Calculated properties

compound	symmetry	functional	result
W2Si(101) surface	Fddd	the study of adsorption in HSE06+D4 (starting from r2SCAN's structures)	E_ads(O) from HSE06+D4 -1.72 eV
Ni4Rh3	I4/mmm	r²SCAN	ΔE for the lowest-energy site swap of two unlike atoms -0.10 eV